Calculated properties

HSE predicts that Mg2CuAlS4 (space group I-42m) (on the lattice of Mg2CuAlSe4) has an electron effective mass of 0.24 electron masses. GGA-PBEsol gives TiWRu3Co3 (space group P-4m2) a formation energy of -0.17 eV per atom.